{"formula": "tetragonal AcNbO₄", "sg": "I4₁/a", "xc": "DFT (r2SCAN)", "density ρ [g/cm^3]": 6.94, "ΔE vs. competing phases [meV/atom]": -105, "energy of cohesion [eV atom⁻¹]": 6.98}
{"formula": "spinel tritin tetranitride", "sg": "Fd3̄m", "case": "(100) facet", "xc": "r2SCAN+rVV10", "non-dissociative H₂ adsorption energy E_ads with the chosen functional [eV]": -0.09}
{"formula": "tetragonal HgSnAs₂", "sg": "I4̄2d", "case": "(110) facet", "xc": "r2SCAN+rVV10", "surface energy γ [J/m²]": 0.59}
{"formula": "rhombohedral Hf₃N", "sg": "R3̄c", "case": "isolated Sb impurity", "xc": "DFT (r2SCAN)", "solution energy of Sb on the N site [eV]": 2.60, "solution energy of Sb on the N site at saturation [eV]": 4.19, "change in supercell volume on replacing one nitrogen atom with antimony [Å³]": 27.6}
{"formula": "Ag2CuTaTe4", "sg": "P-42m", "xc": "hybrid DFT (HSE06)", "calculated Eg^dir [eV]": 2.23, "calculated SOC-corrected band gap [eV]": 1.65}
{"formula": "Ti2CN", "sg": "R-3m", "case": "(10-14) surface", "xc": "DFT (r2SCAN)", "remark": "on (10−14), O next to Ti, H to C and Ti", "dissociation barrier of adsorbed H₂O (r2SCAN) [eV]": 0.47, "r²SCAN transition state energy for dissociative chemisorption of H₂O [eV]": -0.145}
{"formula": "Ta3AlC2", "sg": "P63/mmc", "case": "(10-10) surface", "xc": "the study of adsorption in BEEF-vdW (on RPBE's structures)", "BEEF-vdW ensemble standard deviation of the CO adsorption energy [eV]": 0.11}
{"formula": "trigonal Mg₄O₃(OH)₂", "sg": "P3̄m1", "xc": "hybrid DFT (HSE06)", "calculated Eg^dir [eV]": 6.23}
{"formula": "hexagonal LiGa₅", "sg": "P6/mmm", "case": "(213̄0) facet", "xc": "r2SCAN+rVV10", "remark": "perhaps lowered by a distortion", "surface energy γ [J/m²]": 0.33}
{"formula": "hexagonal ZrMoN₂", "sg": "P6₃/mmc", "case": "(101̄2) facet", "xc": "DFT (r2SCAN)", "surface energy γ [J/m²]": 1.51}
{"formula": "orthorhombic Ti₃O₃N₂", "sg": "Cmcm", "xc": "DFT (r2SCAN)", "bulk elastic modulus [GPa]": 198}
{"formula": "open-framework elemental silicon (Si24)", "xc": "DFT (r2SCAN)", "net spin moment [μB per atom]": 0.00}